{"compound": "0.25 ML O(hcp)/Ru(0001)-(2×2)", "system": "surface Ru atom (bonded to 9 Ru, and to C of the adsorbate; 1.2 Å below the adsorbate-free surface's top heavy atom; one of 2 alike) beside intact adsorbed NiCp2, adsorbed at an areal density of 0.99/nm²", "method": "RPBE ΔSCF on r2SCAN+rVV10 geometries", "remark": "its lab check passed, but had no case like this; partly dissociated, with a bond stretched by over 18%", "binding energy of the Ru 3d5/2 photoemission line (zero at the Fermi level, calibrated using one measured line) [eV]": 279.60, "Ru 3d5/2 relative binding energy (substrate line set to zero) [eV]": -0.40}